Compound  System  Method  Remark  log10(rate on W(110) / rate on hydroxylated SiC) at 150 °C  log10(rate on W(110) / rate on hydroxylated SiC) at 250 °C  log10(rate on W(110) / rate on hydroxylated SiC) at 350 °C
bare W(110) versus 4H-SiC(0001), with one OH on each top Si atom  initial uptake of tetrakis(dimethylamido)hafnium after the inhibitor (dimethylamino)trimethylsilane (100 Pa; a layer with a one-molecule gap in each cell wherever it stays), precursor at 10 Pa  transition-state theory on optB88-vdW//r2SCAN+rVV10 (no better than guessing on published processes)  r2SCAN+rVV10 missed its lab check on sticking probabilities; first steps on ideal surfaces, not a film's selectivity; this approach missed its lab check on selectivity; uptake on W(110) may be too high; uptake on hydroxylated SiC may be too high  0.0  0.0  1.0